With r2SCAN+rVV10, we obtain for the reaction Si3H8(g) → Si2H5* + SiH3* (dissociative adsorption) at two top atoms that face each other across a trough (bare Si and bare Si) on H-covered Si(110) surface, apart from the reacting sites (1.25 nm² cell) a ZPE contribution to the surface reaction barrier E$_{a}$, referenced to the adsorbed reactant of -0.03 eV, a ΔZPE of the transition state relative to the separated reactants of -0.03 eV, a ZPE(adsorbed state before reaction) − ZPE(separated reactants) of 0.00 eV and a ZPE contribution to the overall reaction energy, from the separated reactants to the product of 0.05 eV.